Computed values

At the HSE06 level, Mg4Pd3Cu (space group Fmmm) shows a density of states within about 0.4 eV of the Fermi level of 0.291 states/eV per atom.

According to LDA, HfZrCu2Ga2 (space group P-6m2) (+1% uniaxial strain along [0001]) has a density of states within about 0.4 eV of the Fermi level of 0.662 states/eV per atom, an energy relative to the unstrained cell of 0.287 meV/atom and a uniaxial stress, positive in tension of 0.956 GPa.

At the vdW-DF2 level, Mo3VS8 (space group P-6m2) (+1.5% biaxial strain in the (0001) plane, other dimensions held) shows a density of states within about 0.4 eV of the Fermi level of 0.161 states/eV per atom, a spin polarisation near the Fermi level of -16.18 %, a largest spin moment on one atom of 1.120 μB, an energy relative to the unstrained cell of 5.931 meV/atom and a mean in-plane stress, positive in tension of 3.037 GPa.

At the TM level, Ba2IrScO6 (space group P4/mmm) (P4/mmm order with 67% unlike pairs) (remark: doubtful: the run may have ended in a false, metastable or unconverged electronic or spin state) shows a density of states within about 0.4 eV of the Fermi level of 0.549 states/eV per atom and a largest spin moment on one atom of 0.002 μB.

At the HSE06 level, Ti$_{6}$Co$_{5}$Ir (space group Immm) (-1% [010] uniaxial strain) shows a density of states within about 0.4 eV of the Fermi level of 0.383 states/eV per atom, a spin polarisation near the Fermi level of 57.84 %, a largest spin moment on one atom of 1.804 μB, an energy relative to the unstrained cell of 0.964 meV/atom and a uniaxial stress, positive in tension of -2.298 GPa.

According to WC, BaSrCdLaTe$_{4}$ (space group Imma) (ordered Imma structure with 50% unlike-atom pairs) (remark: doubtful: the average over energy may be far from the value at the Fermi level itself, and can even change the other way) has a density of states within about 0.4 eV of the Fermi level of 0.442 states/eV per atom.

According to HSE06, Mg$_{4}$NiRhRu$_{2}$Sb$_{4}$ (space group I222) has a density of states within about 0.4 eV of the Fermi level of 0.369 states/eV per atom.

According to PBEsol, Fe11Si (space group Cmmm) (at 9 GPa) has a density of states within about 0.4 eV of the Fermi level of 0.885 states/eV per atom, a spin polarisation near the Fermi level of 22.38 % and a largest spin moment on one atom of 2.352 μB.

At the PBEsol level, Sn$_{5}$Ge$_{3}$Pb$_{4}$ (space group P3m1) shows a density of states within about 0.4 eV of the Fermi level of 0.310 states/eV per atom.

At the BEEF-vdW level, Mn$_{3}$Pt$_{7}$ (space group C2/m) (ferromagnetically ordered) shows a density of states within about 0.4 eV of the Fermi level of 0.813 states/eV per atom, a spin polarisation near the Fermi level of 25.36 % and a largest spin moment on one atom of 3.861 μB.

According to r2SCAN, Ti2TaMo5 (space group P42/mmc) has a density of states within about 0.4 eV of the Fermi level of 1.039 states/eV per atom and an energy relative to the I4/mmm order of 1.666 meV/atom.

At the LAK level, FeNi$_{2}$Al$_{3}$ (space group P4/mmm) shows a density of states within about 0.4 eV of the Fermi level of 0.422 states/eV per atom.

According to HSE06, PdNi$_{12}$Ag$_{3}$ (space group P4/mmm) (remark: doubtful: the cells may be in different spin or electronic states, so their differences needn't come from the stated change) has a density of states within about 0.4 eV of the Fermi level of 0.389 states/eV per atom, a spin polarisation near the Fermi level of -43.47 % and a largest spin moment on one atom of 1.034 μB.

At the PBEsol level, Ta$_{2}$Cr$_{2}$AlC$_{3}$ (space group P6$_{3}$/mmc) (+1% (0001) biaxial strain, out-of-plane dimension fixed) shows a density of states within about 0.4 eV of the Fermi level of 0.473 states/eV per atom, a spin polarisation near the Fermi level of 9.65 %, a largest spin moment on one atom of 1.073 μB, an energy relative to the unstrained cell of 3.115 meV/atom and a mean in-plane stress, positive in tension of 4.782 GPa.

According to BEEF-vdW, CoGaGe (space group Pnma) (-2.25% biaxial strain in the (001) plane) has a density of states within about 0.4 eV of the Fermi level of 0.632 states/eV per atom, an energy relative to the unstrained cell of 7.636 meV/atom and a mean in-plane stress, positive in tension of -3.556 GPa.

At the MS2 level, As2WTe3 (space group P-3m1) (on the lattice of As2SbTe3) shows a density of states within about 0.4 eV of the Fermi level of 0.657 states/eV per atom.